1. (-111) surface of monoclinic HfO₂, originally clean, then Br-substituted (O replaced by 2 Br, 0.8 per nm²), recoil ejection of HfBr2 from the surface, E_kick = 18.18 eV away from the surface along its normal, on HfBr₂ as a whole incl. bridging ligands, single run, 5 Hf-O and 3 Br-Hf anchoring bonds, Hf 1.98 Å below the topmost atom, 1.31 nm² cell, 0 K, fragment tracked as kicked atoms with attached ligands, dissociated ones removed: r2SCAN molecular dynamics decelerating force on the departing fragment at 172.42 fs 1.47 eV/Å, decelerating force on the departing fragment at 220.42 fs 0.65 eV/Å, decelerating force on the departing fragment at 283.32 fs -0.38 eV/Å